RPBE gives the (105) surface of La2Pt2InSnGe2 in Immm a H adsorption energy (RPBE) of -0.02 eV, a *CH3 adsorption energy ΔE from RPBE of 0.73 eV and a RPBE adsorption energy of H relative to that of CH3 of -0.75 eV.
RPBE predicts that the NdNiSn (101) surface in Pnma, #62 has a H adsorption energy (RPBE) of -0.68 eV, a *CH3 adsorption energy ΔE from RPBE of 0.38 eV and a RPBE adsorption energy of H relative to that of CH3 of -1.06 eV.
RPBE gives the Cu6ZnAl (111) surface in Fm-3m, #225 a H adsorption energy (RPBE) of -0.09 eV, a *CH3 adsorption energy ΔE from RPBE of 1.03 eV and a RPBE adsorption energy of H relative to that of CH3 of -1.11 eV.
RPBE gives the MgPdSn (101) surface in Pnma, #62 a H adsorption energy (RPBE) of -0.11 eV, a *CO adsorption energy ΔE from RPBE of -1.12 eV and a RPBE adsorption energy of H relative to that of CO of 1.01 eV.
RPBE gives the (0001) surface of Ru2IrP2 in P-3m1 a H adsorption energy (RPBE) of -0.32 eV, a S adsorption energy (RPBE) of -0.79 eV and a hydrogen adsorption energy minus sulfur adsorption energy calculated with the RPBE functional of 0.46 eV.
RPBE gives the CuGa (100) surface in C2/m, #12 (remark: relaxed again to a volume 8% larger than its try's) a H adsorption energy (RPBE) of 0.11 eV, a *CH3 adsorption energy ΔE from RPBE of 0.63 eV and a RPBE adsorption energy of H relative to that of CH3 of -0.52 eV.
RPBE gives the MgRhP (210) surface in Pnma, #62 a H adsorption energy (RPBE) of -0.08 eV, a *CO adsorption energy ΔE from RPBE of -1.19 eV and a RPBE adsorption energy of H relative to that of CO of 1.10 eV.
RPBE gives the Ca3Mg3AlSi2 (11-21) surface in P-62m, #189 a H adsorption energy (RPBE) of -0.68 eV.
RPBE gives the RhIrP (110) surface in F-43m, #216 a H adsorption energy (RPBE) of -0.40 eV, a S adsorption energy (RPBE) of -1.01 eV and a hydrogen adsorption energy minus sulfur adsorption energy calculated with the RPBE functional of 0.61 eV.
RPBE gives the AcPd2 (001) surface in I4/mmm, #139 a H adsorption energy (RPBE) of -0.67 eV, a *CO adsorption energy ΔE from RPBE of -1.19 eV and a RPBE adsorption energy of H relative to that of CO of 0.52 eV.
RPBE gives the SrPtP (110) surface in P213, #198 a H adsorption energy (RPBE) of -0.31 eV, a N adsorption energy (RPBE) of 0.66 eV and a hydrogen adsorption energy minus nitrogen adsorption energy calculated with the RPBE functional of -0.97 eV.
RPBE predicts that the (112) surface of TiCuGe2 in P4/nmm has a H adsorption energy (RPBE) of -0.36 eV, an O adsorption energy (RPBE) of -0.46 eV and a hydrogen adsorption energy minus oxygen adsorption energy calculated with the RPBE functional of 0.10 eV.
RPBE gives the La3Au4Ge4 (107) surface in Immm, #71 a H adsorption energy (RPBE) of -0.31 eV.
RPBE gives the (001) surface of PrRuSi in P4/nmm a H adsorption energy (RPBE) of -0.09 eV.
RPBE gives the (021) surface of ZrGe2 in Cmcm a H adsorption energy (RPBE) of 0.02 eV, a N adsorption energy (RPBE) of -0.17 eV and a hydrogen adsorption energy minus nitrogen adsorption energy calculated with the RPBE functional of 0.20 eV.
RPBE gives the FeCuSb (001) surface in P4/nmm, #129 a H adsorption energy (RPBE) of 0.73 eV, a *CO adsorption energy ΔE from RPBE of -0.33 eV and a RPBE adsorption energy of H relative to that of CO of 1.06 eV.
RPBE gives the Sm2Cu3Sn6 (001) surface in I4mm, #107 a H adsorption energy (RPBE) of 0.30 eV.
RPBE predicts that the Ni5Zn3Ge2 (11-20) surface in R-3m, #166 has a H adsorption energy (RPBE) of -0.22 eV, a *CH3 adsorption energy ΔE from RPBE of 1.23 eV and a RPBE adsorption energy of H relative to that of CH3 of -1.45 eV.
RPBE predicts that the LaRhCuSn2 (101) surface in P4/nmm, #129 has a H adsorption energy (RPBE) of -0.13 eV.
RPBE gives the CuZnS2 (100) surface in P-4m2, #115 a H adsorption energy (RPBE) of -0.56 eV.
RPBE predicts that the MgCuGa (101) surface in Imma, #74 (remark: relaxed again to a volume 8% larger than its try's) has a H adsorption energy (RPBE) of 0.13 eV, a *CH3 adsorption energy ΔE from RPBE of 1.10 eV and a RPBE adsorption energy of H relative to that of CH3 of -0.97 eV.
RPBE predicts that the HfNi2Si2 (001) surface in I4/mmm, #139 has a H adsorption energy (RPBE) of -0.40 eV, a *CO adsorption energy ΔE from RPBE of -1.70 eV and a RPBE adsorption energy of H relative to that of CO of 1.30 eV.
RPBE predicts that the Pd2As3P (10-11) surface in R-3, #148 has a H adsorption energy (RPBE) of -0.23 eV, a S adsorption energy (RPBE) of -0.11 eV and a hydrogen adsorption energy minus sulfur adsorption energy calculated with the RPBE functional of -0.12 eV.
RPBE predicts that the NdRhGe3 (100) surface in I4mm, #107 has a H adsorption energy (RPBE) of -0.08 eV, a *CH3 adsorption energy ΔE from RPBE of 0.92 eV and a RPBE adsorption energy of H relative to that of CH3 of -1.00 eV.